Simulation summary

formula	system	theory	remark	result
neutral loss of CF3 on electron ionization of gaseous GeH3(CF3) (products: GeH3⁺ + CF3 + 2 e⁻)	-	PBE0-D3(BJ)//ωB97X-D3(BJ)	not checked against measurements	reaction threshold energy from thermochemistry at 0 K 11.12 eV
aqueous-phase ligand exchange between [ReO2F3(H2O)] and HF yielding [ReO2F3(HF)] + H2O	-	LC-ωPBE-D3(BJ)/SMD//B3LYP-D4 with no outer waters	not checked against measurements, and ωB97M-V/SMD's mean absolute error on binding constants is 8.1 log units	logarithmic equilibrium constant log K at 25 °C -8.3
amorphous InGaZnO4 (cooled at 270 K/ps)	In atom (neighbours O at 2.10, 2.10, 2.13 and 2.14 Å; H at 2.06 Å; nearest metal Zn at 3.05 Å; 2.06 Å from the defect) at interstitial H (charge 0; as H on metal; nearest metals Zn at 1.8 Å, In at 2.1 Å, In at 2.7 Å, Ga at 3.2 Å and In at 3.5 Å)	LAK on r2SCAN geometries	a learned potential made the glass; the structure isn't a minimum in HSE06; this form is never the stable one in HSE06	atomic s spin population ρs in the PAW sphere -0.008 electrons; spin-up minus spin-down p occupancy of the atom's PAW sphere 0.006 electrons; d-orbital spin population in the atom's PAW sphere 0.017 electrons
indium gallium oxide (amorphous, 1 In per 2 Ga)	O atom (bonded to 2 In and 1 Ga; 3.89 Å from the defect) at an O vacancy (charge +2; the missing O was bonded to 2 In and 1 Ga; nearest metals Ga at 2.1 Å, In at 2.4 Å, In at 2.7 Å, Ga at 3.0 Å and Ga at 3.4 Å)	LAK on r2SCAN geometries	such values missed their lab check; a learned potential made the glass	¹⁷O quadrupolar coupling constant C_Q -4.75 MHz